{"formula": "CaZnSbF", "sg": "P4/nmm", "xc": "r2SCAN meta-GGA", "lattice vibrational free energy at 50 K [meV atom⁻¹]": 28, "lattice vibrational free energy at 100 K [meV atom⁻¹]": 24, "lattice vibrational free energy at 200 K [meV atom⁻¹]": 3, "lattice vibrational free energy at 298 K [meV atom⁻¹]": -30, "lattice vibrational free energy at 600 K [meV atom⁻¹]": -171, "lattice vibrational free energy at 1000 K [meV atom⁻¹]": -419}
{"formula": "MoSi2-type Ti2Pd", "xc": "r2SCAN meta-GGA", "percent change in lattice parameter a per 1% change in volume": 0.28, "Δc/c0 in percent at a ΔV/V0 of 1%": 0.45}